Calculated properties

Task: estimate the rev-vdW-DF2//r²SCAN+rVV10 result for the reaction Ru(chd)(CO)3 → C9H7O3Ru* + H* (by C-H scission, on the surface's metal atoms; Ru(chd)(CO)3 = tricarbonyl(1,3-cyclohexadiene)ruthenium) at a full inhibitor layer of acetic acid (bound by AcOH → C2H3O2* + ½ H2; 5.6 per nm²) on clean TiN(100) (simulation cell cross-section 1.78 nm²) (remark: not checked against measurements; from a constrained structure, not a true saddle; its electronic state is in doubt).
Answer: activation barrier (from the adsorbed state) 4.09 eV

Task: estimate the r²SCAN+rVV10 result for the reaction SiH2Cl* → SiH2* + Cl* (decomposition of an adsorbed fragment; the group's Cl moves to a surface Si atom that is three or more bonds from its site, and its Si atom bonds to a surface Si atom that is two bonds from its site) at the two atoms of one dimer (Si-SiH2Cl and Si-Cl) on otherwise clean Si(001)-2×1 under +3.0% in-plane strain (periodic surface cell, 2.51 nm²) (remark: this method missed its lab check on barriers; a bare dimer is flat rather than buckled in some state; on this stretched face a flat dimer may be lower; the path was followed in a higher electronic state).
Answer: activation barrier (from an intermediate) 0.84 eV, reverse barrier 1.55 eV and overall barrier (largest rise from any state to a later one) 0.84 eV

Q: What does RPBE//r²SCAN+rVV10 give for the reaction SiHCl3(g) → SiHCl2* + Cl* (dissociative adsorption) at the two atoms of one dimer (bare Si and bare Si) on otherwise H-covered Si(001)-2×1, with one Sn atom in the nearest like top site that isn't bonded to the site (2.36 nm² cell) (remark: r2SCAN+rVV10 missed its lab check on barriers)?
A: The activation barrier (from the adsorbed state) is 0.30 eV, the transition-state energy (relative to the separated reactants) is 0.45 eV, the reverse barrier is 2.02 eV and the overall barrier (largest rise from any state to a later one) is 0.45 eV.

Task: estimate the rev-vdW-DF2//r²SCAN+rVV10 result for the reaction O-WF5* + ZnEt2 → O-WEtF4* + ZnEtF (ligand swap with a co-reactant; following O-H* + WF6 → O-WF5* + HF; the grafted W is bonded to one O of the surface) on α-cristobalite SiO2(101) with 4.9 single silanols per nm² (1.63 nm² cell) (remark: not checked against measurements; a higher saddle may lie on the way).
Answer: activation barrier (from the adsorbed state) 0.63 eV, transition-state energy (relative to the separated reactants) 0.07 eV, reverse barrier (from the adsorbed products) 0.85 eV and overall barrier (largest rise from any state to a later one, desorption included) 1.23 eV

Q: What does r²SCAN+rVV10 give for the reaction Cl* + H* → HCl(g) (recombinative desorption) at neighbouring atoms of two dimers in one row (Ge-Cl and Ge-H) on otherwise H-covered Ge (001)-2×1 surface with −3.0% in-plane lattice strain (periodic surface cell, 2.41 nm²) (remark: this method missed its lab check on barriers; a lower path may exist; the saddle may be that of another motion)?
A: The activation barrier is 2.04 eV, the reverse barrier (from the adsorbed products) is 0.01 eV and the overall barrier (largest rise from any state to a later one, desorption included) is 2.35 eV.

Task: estimate the HSE06-D3(BJ)//r²SCAN+rVV10 with a CCSD(T) cluster correction result for the etch step (*N)2(*NH)SiF + HF(g) → (*N)2SiF2···*NH2 (HF adding across the Si-N back bond (to *NH); biaxially strained by +4%) on β-Si₃N₄(0001) surface with 6.0 NH₂ groups and 6.0 NH groups per nm² (supercell cross-section 1.62 nm²) (remark: r2SCAN+rVV10 missed its lab check on barriers; a higher saddle may lie on the way).
Answer: activation barrier (from the adsorbed state) 1.39 eV, transition-state energy (relative to the separated reactants) 0.73 eV and reverse barrier 0.50 eV

Q: What does r²SCAN+rVV10 give for the reaction Si-N + H2 → Si-H + H-N of one molecule with one Si-N bond in Si₃₆N₂₂C₂₈H₅₄ model of a-SiCN:H at 39 at% H (for the bond with the lowest-energy transition state found) (remark: barely checked against measurements; the glass is a bond-switching model; probably about 0.2 eV too low, to judge by coupled cluster on molecules; the attacked bond doesn't fully break)?
A: The activation barrier (from the molecule's lowest state beside the bond) is 1.68 eV.

Q: What does rev-vdW-DF2//r²SCAN+rVV10 give for the reaction SiMe3(NMe2) → C5H14NSi* + H* (by C-H scission; SiMe3(NMe2) = (dimethylamino)trimethylsilane) on bare copper(100) (simulation cell cross-section 1.01 nm²) (remark: r2SCAN+rVV10 missed its lab check on barriers)?
A: The activation barrier (from the adsorbed state) is 1.23 eV and the transition-state energy (relative to the separated reactants) is 0.46 eV.

Q: What does HSE06-D3(BJ)//r²SCAN+rVV10 give for the reaction Ru(cymene)(chd) → Ru(cymene)* + chd (Ru(cymene)(chd) = (1,3-cyclohexadiene)(p-cymene)ruthenium) on amorphous Al2O3 with 7.2 OH per nm² (1.11 nm² cell) (remark: r2SCAN+rVV10 missed its lab check on barriers; a lower path may exist; crowded by its periodic images; includes a surface proton's move; one patch of a glass that a learned potential made; the products lie above the transition state; the saddle may be that of another motion; the slab has a lower form)?
A: The activation barrier (from the adsorbed state) is 1.51 eV.

Task: estimate the HSE06-D3(BJ)//r²SCAN+rVV10 with a CCSD(T) cluster correction result for the reaction SiH2Cl2(g) → SiHCl2* + H* (dissociative adsorption) at two bonded surface atoms (bare Ge and bare Ge) on otherwise H-terminated Si(110) (periodic surface cell, 1.25 nm²) (remark: r2SCAN+rVV10 missed its lab check on barriers).
Answer: activation barrier (from the adsorbed state) 0.78 eV, transition-state energy (relative to the separated reactants) 0.34 eV, reverse barrier 2.30 eV and overall barrier (largest rise from any state to a later one) 0.78 eV

Q: What does rev-vdW-DF2//r²SCAN+rVV10 give for the etch step *HfBr3 + HBr(g) → *HfBr3-Br + H (on 1 O) (HBr splitting its H-Br bond; once the site has reacted with 3 HBr) on bare amorphous HfO2 (1.19 nm² cell) (remark: not checked against measurements; a higher saddle may lie on the way; a lower path may exist; a surface atom is also pulled from its site; one patch of a glass that a learned potential made; the saddle covers only a later part of the step; the saddle may be that of another motion)?
A: The activation barrier (from the start of the path) is 0.01 eV, the transition-state energy (relative to the separated reactants) is -0.68 eV and the overall barrier (largest rise from any state to a later one) is 0.01 eV.

Q: What does optB88-vdW//r²SCAN+rVV10 give for the reaction Ti(NMe2)4 → Ti(NMe2)3* + NMe2* (Ti(NMe2)4 = tetrakis(dimethylamido)titanium) on bare W(110) (1.13 nm² cell) (remark: r2SCAN+rVV10 missed its lab check on barriers)?
A: The activation barrier (from the adsorbed state) is 0.53 eV and the transition-state energy (relative to the separated reactants) is -2.71 eV.

Task: estimate the r²SCAN+rVV10 result for the reaction Ru(chd)(CO)3 → Ru(chd)(CO)2* + CO (Ru(chd)(CO)3 = tricarbonyl(1,3-cyclohexadiene)ruthenium) on Cu₂O(100) surface bearing 5.6 bridging OH groups per nm², representing the native oxide of copper (simulation cell cross-section 1.43 nm²) (remark: this method missed its lab check on barriers).
Answer: activation barrier (from the adsorbed state) 1.04 eV and transition-state energy (relative to the separated reactants) 0.26 eV

Q: What does RPBE//r²SCAN+rVV10 give for the reaction GaCl3(g) → GaCl2* + Cl* (dissociative adsorption; GaCl2 goes to the N rest atom and Cl to the Ga adatom) at an adatom and the nearest rest atom (bare Ga and bare N) on GaN (000-1) surface, 2×2, Ga adatoms, otherwise adsorbate-free (periodic surface cell, 1.05 nm²) (remark: r2SCAN+rVV10 missed its lab check on barriers)?
A: The activation barrier (from the adsorbed state) is 0.23 eV, the transition-state energy (relative to the separated reactants) is -2.63 eV and the reverse barrier is 0.54 eV.

Q: What does r²SCAN+rVV10 give for the reaction N2(g) → N2* (addition to dangling bonds; one N atom bonds to each site) at two neighbouring top atoms (bare Si and bare Si) on otherwise H-saturated 4H-SiC(0001) (periodic surface cell, 0.98 nm²) (remark: this method missed its lab check on barriers; a spin crossing wasn't calculated; its electronic state is in doubt)?
A: The activation barrier (from the adsorbed state) is 0.13 eV, the transition-state energy (relative to the separated reactants) is 0.01 eV, the reverse barrier is 0.64 eV and the overall barrier (largest rise from any state to a later one) is 0.13 eV.

Task: estimate the r²SCAN+rVV10 result for the reaction AlCl3 → AlCl2* + Cl* (dissociative adsorption) on clean amorphous InGaZnO₄ surface (slab area 1.16 nm² per cell) (remark: this method missed its lab check on barriers; one patch of a glass that a learned potential made).
Answer: activation barrier (from the adsorbed state) 0.03 eV, transition-state energy (relative to the separated reactants) -3.91 eV, reverse barrier 0.26 eV and overall barrier (largest rise from any state to a later one) 0.03 eV

Q: What does RPBE//r²SCAN+rVV10 give for the reaction H* + H* → H2(g) (recombinative desorption) at neighbouring atoms of two dimers in one row (Si-H and Si-H) on otherwise clean Si0.25Ge0.75(001)-2×1, strained to the lattice of Si (−3.0%) (2.36 nm² cell) (remark: r2SCAN+rVV10 missed its lab check on barriers; a state with two lone dangling bonds may have a lower, spin-polarized form; one random arrangement of the alloy)?
A: The activation barrier is 1.76 eV and the reverse barrier (from the adsorbed products) is 0.43 eV.

Q: What does r²SCAN+rVV10 give for the reaction C4H9O2* + H2 → C4H10O2 + H* at a full inhibitor layer of butanal (bound by butanal + H* → C4H9O*; 3.0 per nm²) on hydroxylated m-ZrO₂(-111) surface (4.5 bridging OH/nm²) (simulation cell cross-section 1.33 nm²) (remark: this method missed its lab check on layers' densities and losses; the reference surface relaxed to a lower form)?
A: The activation barrier (from the adsorbed state) is 1.28 eV, the transition-state energy (relative to the separated reactants) is 1.17 eV, the reaction energy (from the separated reactants to the adsorbed products) is 1.07 eV, the reaction energy (from the separated reactants to the separated products) is 2.67 eV and the desorption energy of the gaseous product is 1.60 eV.